LAK on r2SCAN geometries run on amorphous InGaZnO4, O atom (bonded to 4 In; 3.65 Å from the defect) at interstitial H (charge +1; as a hydroxyl; nearest metals Zn at 2.4 Å, In at 2.7 Å, In at 2.9 Å, Zn at 2.9 Å and In at 2.9 Å) (remark: such values missed their lab check; a learned potential made the glass; includes a lasting rearrangement of the glass; the sign means little, as η is near 1) finished: quadrupole coupling C_Q of ¹⁷O = 2.30 MHz
LAK on r2SCAN geometries run on amorphous 1:1:2 indium-gallium-zinc oxide, O atom (bonded to 2 In and 1 Zn; 3.20 Å from the defect) at an O vacancy (charge 0; the missing O was bonded to 2 In and 2 Zn; nearest metals Zn at 1.7 Å, In at 1.7 Å, In at 2.3 Å, Zn at 3.0 Å and Ga at 3.5 Å) (remark: such values missed their lab check; a learned potential made the glass; the structure isn't a minimum in HSE06) finished: quadrupole coupling C_Q of ¹⁷O = 5.18 MHz
LAK on r2SCAN geometries run on amorphous In-Ga-Zn oxide (In:Ga:Zn = 2:2:1), O atom (of a hydroxyl; neighbours Ga at 2.02 Å (which has 5 O), Zn at 2.07 Å (4 O), In at 2.48 Å (6 O); H at 0.979 Å; 0.98 Å from the defect) at interstitial H (charge +1; as a hydroxyl; nearest metals Ga at 2.5 Å, Zn at 2.6 Å, In at 2.8 Å, In at 2.8 Å and In at 3.0 Å) (remark: such values missed their lab check; a learned potential made the glass) finished: quadrupole coupling C_Q of ¹⁷O = -6.04 MHz, field-gradient asymmetry η = 0.71
DFT (r2SCAN) run on amorphous In-Zn-O with In:Zn = 1:3, O atom (bonded to 2 In and 2 Zn; 3.73 Å from the defect) at interstitial H (charge +1; as a hydroxyl; nearest metals Zn at 2.4 Å, Zn at 2.4 Å, Zn at 2.4 Å, In at 2.5 Å and In at 2.7 Å) (remark: such values missed their lab check; a learned potential made the glass) finished: quadrupole coupling C_Q of ¹⁷O = 1.10 MHz, field-gradient asymmetry η = 0.79
LAK on r2SCAN geometries run on amorphous Ga-Zn oxide (Ga:Zn = 2:1), O atom (bonded to 2 Ga and 2 Zn; 2.88 Å from the defect) at an O vacancy holding one H (charge -1; as H on metal; the missing O was bonded to 2 Ga and 1 Zn; nearest metals Ga at 1.4 Å, Zn at 1.5 Å, Ga at 2.1 Å, Zn at 3.1 Å and Ga at 3.3 Å) (remark: such values missed their lab check; a learned potential made the glass; metals trap two of the electrons, and in HSE06 such forms are almost never as stable as charge +1) finished: quadrupole coupling C_Q of ¹⁷O = 3.20 MHz
HSE06 on r2SCAN geometries run on amorphous In-Ga-Zn oxide (In:Ga:Zn = 3:1:2), O atom (bonded to 3 In and 1 Ga; 2.99 Å from the defect) at an O vacancy (charge 0; the missing O was bonded to 3 In; nearest metals In at 1.8 Å, In at 1.8 Å, In at 2.1 Å, Ga at 3.6 Å and Zn at 3.7 Å) (remark: such values missed their lab check; a learned potential made the glass) finished: quadrupole coupling C_Q of ¹⁷O = 1.59 MHz